| Formula | Space group | Case | Method | Quadrupole coupling constant C<sub>Q</sub>(²⁷Al) [MHz] | Site spin magnetisation (Voronoi-cell integration) [electrons] |
|---|---|---|---|---|---|
| wurtzite AlN | P63mc | Ni on Al's site, charge -2, spin 1/2, about Cs symmetry, nucleus: Al with 4 N at 1.88 to 1.89 Å, 5.06 Å from the atom with the most spin | PBEsol on HSE06 geometries | -0.45 | 0.002 |
| alpha-Al2O3 | R-3c | Cl on O's site next to Y on Al's site, charge +2, spin 1/2, about C1 symmetry, nucleus: Al with 5 O at 1.78 to 2.02 Å, 2.37 Å from the atom with the most spin | PBEsol on HSE06 geometries | -7.95 | -0.001 |